DFT results

Q: What does r2SCAN give for magnesium dimolybdate [P21/c] (at 300 K)?
A: The median speed (heat carriers along the worst direction) is 1.2 km/s and the median lifetime (heat carriers along the worst direction) is 5.6 ps.

Task: estimate the r2SCAN+rVV10 result for magnesium tellurite molybdate [P21212] (at 300 K).
Answer: median speed (heat carriers) 2.4 km/s

Q: What does r2SCAN+rVV10 give for dilithium tartrate [Cc] (at 300 K)?
A: The median speed (heat carriers along the best direction) is 1.9 km/s.

Q: What does r2SCAN give for Cu2(PO4)F [C2/c] (at 300 K)?
A: The median speed (heat carriers) is 1.9 km/s.

Q: What does r2SCAN+rVV10 give for gold(II) sulfate [P-1] (at 300 K)?
A: The median speed (heat carriers along the best direction) is 1.5 km/s and the median lifetime (heat carriers along the best direction) is 7.1 ps.

Q: What does r2SCAN give for calcium copper tetrasilicate [P4/ncc] (at 300 K)?
A: The median speed (heat carriers along the worst direction) is 1.8 km/s and the median lifetime (heat carriers along the worst direction) is 2.2 ps.

Q: What does r2SCAN give for Ba2CaPd3O6 [Fmmm] (at 300 K)?
A: The median speed (heat carriers along the worst direction) is 1.6 km/s and the median lifetime (heat carriers along the worst direction) is 3.1 ps.

Task: estimate the r2SCAN result for Rb3Ta(O2)4 [I-42m] (at 300 K).
Answer: median speed (heat carriers) 1.5 km/s

Q: What does r2SCAN+rVV10 give for Hg(NH2)Cl [Pmma] (at 300 K)?
A: The median speed (heat carriers along the best direction) is 2.3 km/s and the median lifetime (heat carriers along the best direction) is 3.7 ps.

Task: estimate the r2SCAN result for lutetium orthoniobate [C2/m] (at 600 K).
Answer: median speed (heat carriers along the worst direction) 1.9 km/s and median lifetime (heat carriers along the worst direction) 2.1 ps

Task: estimate the r2SCAN+rVV10 result for Pt(SO4)2 [C2/m] (at 600 K).
Answer: median speed (heat carriers along the worst direction) 1.0 km/s and median lifetime (heat carriers along the worst direction) 2.8 ps

Task: estimate the r2SCAN+rVV10 result for strontium phosphinate [C2/c] (at 300 K).
Answer: median speed (heat carriers along the worst direction) 1.1 km/s and median lifetime (heat carriers along the worst direction) 13 ps